crystal & symmetry & case & theory & remark & result \\
\hline
N$_2$TaW & P3m1 & - & DFT-LDA & - & near-Fermi-level density of states (DOS, window half-width ≈ 0.2 eV) 0.739 states/eV per atom; average band velocity magnitude at E$_F$ 2.819 10⁵ m/s \\
SiTa$_2$ & I4/mcm & - & GGA-PBE & - & near-Fermi-level density of states (DOS, window half-width ≈ 0.2 eV) 0.565 states/eV per atom \\
Al2InSrSb(11-20) & P3m1 & film thickness 9.0 Å & GGA-PBEsol & doubtful & near-Fermi-level density of states (DOS, window half-width ≈ 0.2 eV) 0.315 states/eV per atom \\
CdTi & P4/nmm & - & GGA-PBEsol & - & near-Fermi-level density of states (DOS, window half-width ≈ 0.2 eV) 0.574 states/eV per atom \\
hcp Y & P63/mmc & (11-20) surface, 3.6 Å film & rev-vdW-DF2 & - & near-Fermi-level density of states (DOS, window half-width ≈ 0.2 eV) 3.314 states/eV per atom \\
NaCl-type InTe(110) & - & 4.4 Å thick layer & GGA-PBEsol & doubtful & near-Fermi-level density of states (DOS, window half-width ≈ 0.2 eV) 0.444 states/eV per atom \\
PtTe & R$\bar{3}$m & freestanding sheet, 1 monolayer & PBE+D3(BJ) & - & near-Fermi-level density of states (DOS, window half-width ≈ 0.2 eV) 0.596 states/eV per atom \\
NiMg & Pm-3m & (110) surface, 10.6 Å film & GGA-PBE & - & near-Fermi-level density of states (DOS, window half-width ≈ 0.2 eV) 0.514 states/eV per atom \\